First-principles data

We ran HSE12s on the (100) surface of Ru2CuAl3 (space group P4/nmm) (10.6 Å film) and found that its work function Φ is 4.91 eV.